First-principles data

Crystal & System & Theory & Remark & Result \\
\hline
fluorinated hexagonal (wurtzite) ZnO(10-10) with a surface F density of 11.9 nm⁻² & surface Zn atom (bonded to 3 F and O, and to Cl of the adsorbate; 1.3 Å below the adsorbate-free surface's top heavy atom) beside reacted TaCl5 (split into Cl4Ta (on F, O and Zn) and Cl (on Zn)), adsorption density 0.75 nm⁻² & HSE06 ΔSCF on r2SCAN+rVV10 geometries & its lab check passed, but had no case like this; the surface is metastable, as it has a lower form; other products may be lower & Zn 2p3/2 binding energy shift relative to the substrate peak 0.63 eV \\
bare amorphous Al$_{2}$O$_{3}$ substrate & Zn atom (bonded to 2 C, and to O and Al of the surface) of intact adsorbed ZnEt2, adsorption density 0.90 nm⁻² & PBEsol ΔSCF on r2SCAN+rVV10 geometries & not checked against measurements; one small patch, and a learned potential made the glass; at best metastable, as a reacted form is lower; a bond of the surface opens & ΔBE of Zn 2p3/2 vs. 2-fold C-coordinated Zn in gas-phase Zn(C2H5)2 -0.99 eV \\
zb-ZnS(110) with one H$_{2}$S per outermost Zn, 1/3 dissociated into SH + H & surface Zn atom (bonded to 3 S, and to Br of the adsorbate; 2.0 Å below the adsorbate-free surface's top heavy atom) beside reacted HBr (split into Br (on Zn) and H (on S)), adsorption density 0.82 nm⁻² & PBEsol ΔSCF on r2SCAN+rVV10 geometries & its lab check passed, but had no case like this; the surface is metastable, as it has a lower form; other products may be lower & Zn 2p3/2 binding energy shift relative to the substrate peak -0.11 eV \\